First-principles data

## hexagonal Sc₃AlC (P6₃/mmc, hexagonal)
LDA results
ΔHf: -0.54 eV/atom

## monoclinic Li₂AlGaI₈ (C2, monoclinic)
r2SCAN results
volume per atom: 41.3 Å^3/atom